First-principles data

At the r2SCAN level, AgTaMoO6 (space group P-31c) shows an electron mass (in the ab plane) of 1.6 m_e and an electron mass (along c) of 2.7 m_e. At the r2SCAN level, V3AsTe3 (space group P63/m) shows an electron mass (in the ab plane) of 11 m_e and an electron mass (along c) of 0.88 m_e. According to r2SCAN, CsPO$_{2}$Cl$_{2}$ (space group Pnma) has an electron mass (along a) of 0.77 m_e, an electron mass (along c) of 0.92 m_e and an electron mass (along b) of 1.4 m_e. At the r2SCAN+rVV10 level, C15H11N5O (space group P-1) shows an electron mass (at 12° from the normal to the bc plane) of 5.2 m_e and an electron mass (at 4° from b) of 14 m_e. At the r2SCAN+rVV10 level, CsNpSnSe3 (space group P21/m) shows an electron mass (along b) of 0.17 m_e, an electron mass (at 8° from a) of 1.2 m_e and an electron mass (at 8° from the normal to the ab plane) of 4.1 m_e. According to r2SCAN+rVV10, ErPSe4 (space group P-1) has an electron mass (at 10° from [110]) of 0.50 m_e, an electron mass (at 18° from [1−10]) of 0.60 m_e and an electron mass (at 17° from the normal to the ab plane) of 2.2 m_e. At the r2SCAN+rVV10 level, magnesium selenide (space group R-3m) shows an electron mass (in the ab plane) of 0.24 m_e and an electron mass (along c) of 0.32 m_e. At the r2SCAN level, Tm$_{3}$CuO$_{6}$ (space group P-1) shows an electron mass (at 11° from b) of 1.1 m_e, an electron mass (at 17° from c) of 3.0 m_e and an electron mass (at 16° from the normal to the bc plane) of 6.6 m_e. According to r2SCAN, YSc$_{2}$NpO$_{8}$ (space group Cmmm) has an electron mass (along a) of 42 m_e. According to r2SCAN, ZrSnSi$_{2}$O$_{7}$ (space group C2) has an electron mass (at 23° from c) of 0.78 m_e, an electron mass (along b) of 1.6 m_e and an electron mass (at 4° from [101]) of 4.7 m_e. At the r2SCAN level, CaLa3VO8 (space group Cmcm) shows an electron mass (along a) of 2.6 m_e and an electron mass (along c) of 6.3 m_e. At the r2SCAN+rVV10 level, C$_{30}$H$_{30}$O$_{6}$S$_{2}$ (space group C2) shows an electron mass (along b) of 8.2 m_e, an electron mass (at 7° from the normal to the ab plane) of 12 m_e and an electron mass (at 7° from a) of 26 m_e. According to r2SCAN, SrRh$_{2}$O$_{4}$ (space group Pmmn) has an electron mass (along a) of 1.1 m_e, an electron mass (along c) of 1.1 m_e and an electron mass (along b) of 1.3 m_e. At the r2SCAN+rVV10 level, CsKSiSeS$_{2}$ (space group C2/m) shows an electron mass (at 17° from [101]) of 0.69 m_e, an electron mass (along b) of 0.86 m_e and an electron mass (at 5° from [10−1]) of 4.1 m_e. At the r2SCAN level, NiZr2S4 (space group Cm) shows an electron mass (at 2° from a) of 0.74 m_e, an electron mass (at 2° from the normal to the ab plane) of 0.83 m_e and an electron mass (along b) of 1.1 m_e. According to r2SCAN+rVV10, RbMnScTe$_{3}$ (space group Cmcm) has an electron mass (along c) of 0.77 m_e, an electron mass (along a) of 1.4 m_e and an electron mass (along b) of 37 m_e.